DFT (r2SCAN) predicts that Ga3Sc10Sb3 [P-62m] has a bulk modulus of 80 GPa. DFT (r2SCAN) gives PbZr3 [I-4] a bulk modulus of 92 GPa. DFT (r2SCAN) predicts that CaCu5-type Ni5Y has a bulk modulus of 164 GPa. DFT (r2SCAN) predicts that alpha-W2La2O9 has a bulk modulus of 103 GPa. DFT-PBEsol gives CuScS2 [P3m1] a bulk modulus of 97 GPa. DFT (r2SCAN) gives AlAgPr [Imm2] a bulk modulus of 68 GPa. DFT (r2SCAN) predicts that Hf3AlB8 [P6/mmm] has a bulk modulus of 242 GPa. DFT (r2SCAN) predicts that defect chalcopyrite manganese thiogallate has a bulk modulus of 45 GPa. r2SCAN+rVV10 gives Cd4Te2SeS [I-42m] a bulk modulus of 50 GPa. DFT (r2SCAN) gives Cu4Nb5Si4 [I4/m] a bulk modulus of 194 GPa. r2SCAN+rVV10 predicts that NiGe3S8F48 [C2/m] has a bulk modulus of 19 GPa. r2SCAN+rVV10 predicts that InSbTe3 [R3m] has a bulk modulus of 30 GPa. DFT (r2SCAN) predicts that Al3PdHf2 [P6_3/mmc] has a bulk modulus of 140 GPa. DFT (r2SCAN) gives In32IrS31 [Cm] a bulk modulus of 29 GPa. DFT (r2SCAN) gives GaSc4Te3 [P2/c] a bulk modulus of 64 GPa. DFT (r2SCAN) predicts that barium hexaselenohypodiphosphate [P2_1/c] has a bulk modulus of 25 GPa.